First-principles data

Formula & Case & Theory & Remark & Eth (thermochemical, 0 K) [eV] \\
\hline
the gas-phase dissociative ionization e⁻ + Si(nPr)Cl2 → SiCl2⁺ + nPr + 2 e⁻ & - & B2GP-PLYP-D3(BJ)//ωB97X-D3(BJ) & not checked against measurements & 11.44 \\
electron-induced dipolar dissociation of gaseous PtI3 into I⁻ and PtI2⁺ & - & PBE0-D3(BJ)//ωB97X-D3(BJ) & not checked against measurements & 7.70 \\
gas-phase dissociative electron attachment e⁻ + CH2CHO → CH2=C=O + H⁻ & parent molecule: vinoxy radical & B2GP-PLYP-D3(BJ)//ωB97X-D3(BJ) & not checked against measurements & 0.91 \\
gas-phase dissociative electron attachment e⁻ + Fe(CO)4(NCMe) → Fe(CO)3(NCMe)⁻ + CO & NCMe: acetonitrile & B2GP-PLYP-D3(BJ)//ωB97X-D3(BJ) & not checked against measurements; the double hybrid and the other functionals disagree; spin-contaminated & 2.53 \\
gas-phase ion-pair formation e⁻ + Nb(NtBu)H3 → NbH3⁻ + NtBu⁺ (rearranged) + e⁻ & - & CCSD(T)//ωB97X-D3(BJ) & not checked against measurements; some of this molecule's thresholds have a large triples correction & 11.10 \\
the gas-phase dissociative ionization e⁻ + FeCl(CO)3 → Fe(CO)3⁺ + Cl + 2 e⁻ & - & ωB97M-V//ωB97X-D3(BJ) & not checked against measurements; a ground state's spin is unsure & 10.28 \\
the gas-phase dissociative ionization e⁻ + Ru(Me-amd)2(CO) → Ru(Me-amd)(CO) + Me-amd⁺ (rearranged) + 2 e⁻ & Me-amd: N,N'-dimethylacetamidinato & PBE0-D3(BJ)//ωB97X-D3(BJ) & not checked against measurements & 11.72 \\
the gas-phase dissociative electron attachment e⁻ + AlMe2I → AlMe2⁻ + I & - & r²SCAN-D4//ωB97X-D3(BJ) & not checked against measurements & 2.98 \\
the gas-phase ion-pair formation e⁻ + IrCp(C2Me2) → IrCp⁻ + MeC≡CMe⁺ + e⁻ & C2Me2: 2-butyne & PBE0-D3(BJ)//ωB97X-D3(BJ) & not checked against measurements & 12.47 \\
gas-phase dissociative ionization e⁻ + Hf(tBu)Cl3 → Hf(tBu)Cl2⁺ (rearranged) + Cl + 2 e⁻ & - & ωB97M-V//ωB97X-D3(BJ) & not checked against measurements & 11.92 \\
gas-phase dissociative electron attachment e⁻ + AlCl3(SMe2) → AlCl2(SMe2) + Cl⁻ & - & CCSD(T)//ωB97X-D3(BJ) & not checked against measurements & 1.74 \\
gas-phase dissociative electron attachment e⁻ + TaO(OMe) → TaO⁻ + OCH3 & - & B2GP-PLYP-D3(BJ)//ωB97X-D3(BJ) & not checked against measurements; spin-contaminated & 3.96 \\
the gas-phase dissociative electron attachment e⁻ + GeMe2I → GeMeI⁻ + CH3 & - & r²SCAN-D4//ωB97X-D3(BJ) & not checked against measurements & 0.34 \\
F atom elimination from WSF upon gas-phase electron capture to leave the WS⁻ anion & - & ωB97M-V//ωB97X-D3(BJ) & not checked against measurements; includes a large, rough spin-orbit shift; a ground state's spin is unsure & 4.35 \\
O atom elimination from YOF upon gas-phase electron capture to leave the YF⁻ anion & - & CCSD(T)//ωB97X-D3(BJ) & not checked against measurements & 5.78 \\
gas-phase dissociative electron attachment e⁻ + AsHMe → AsH + CH3⁻ & - & r²SCAN-D4//ωB97X-D3(BJ) & not checked against measurements & 2.50 \\
the gas-phase dissociative ionization e⁻ + EtPO3H2 → CH3CHP(O)(OH)2 + H⁺ + 2 e⁻ & parent molecule: ethylphosphonic acid & r²SCAN-D4//ωB97X-D3(BJ) & not checked against measurements & 17.57 \\
appearance of O⁺ from gaseous GaOCl under electron impact (co-products: GaCl + 2 e⁻) & - & PBE0-D3(BJ)//ωB97X-D3(BJ) & not checked against measurements & 16.76 \\
the gas-phase dissociative ionization e⁻ + GeCl3I → GeCl3 + I⁺ + 2 e⁻ & - & B2GP-PLYP-D3(BJ)//ωB97X-D3(BJ) & not checked against measurements & 12.83 \\
the gas-phase dissociative ionization e⁻ + WClBr → WCl + Br⁺ + 2 e⁻ & - & r²SCAN-D4//ωB97X-D3(BJ) & not checked against measurements; a ground state's spin is unsure & 15.76 \\
gas-phase dissociative ionization e⁻ + Sb(iPr)Cl2 → Sb(iPr)Cl + Cl⁺ + 2 e⁻ & - & ωB97M-V//ωB97X-D3(BJ) & not checked against measurements & 16.45 \\
gas-phase dissociative ionization e⁻ + IrCp(C2H4) → IrCp + C2H4⁺ + 2 e⁻ & - & B2GP-PLYP-D3(BJ)//ωB97X-D3(BJ) & not checked against measurements & 13.40 \\
gas-phase ion-pair formation e⁻ + InH(NEtMe) → InH⁻ + NEtMe⁺ (rearranged) + e⁻ & - & B2GP-PLYP-D3(BJ)//ωB97X-D3(BJ) & not checked against measurements & 6.05 \\
appearance of O⁺ from gaseous COBr under electron impact (co-products: CBr + 2 e⁻) & - & PBE0-D3(BJ)//ωB97X-D3(BJ) & not checked against measurements & 21.40 \\